Simulation summary

When the N_i–Y_Al center in wurtzite AlN (charge 0, spin 1/2, about Cs symmetry, nucleus: Al with 4 N at 1.79 to 1.88 Å, 1.79 Å from the atom with the most spin, mean of 2 alike) is calculated with PBEsol on HSE06 geometries, the e²qQ/h of ²⁷Al is 5.32 MHz and the N↑ − N↓ in the atom's Voronoi cell is 0.023 electrons. We ran PBEsol on HSE06 geometries on Ni_Al in α-Al2O3 (charge -1, spin 1, about C3 symmetry, nucleus: Al with 6 O at 1.89 to 1.94 Å, 2.62 Å from the atom with the most spin) and found that its e²qQ/h of ²⁷Al is 1.31 MHz and its N↑ − N↓ in the atom's Voronoi cell is -0.002 electrons.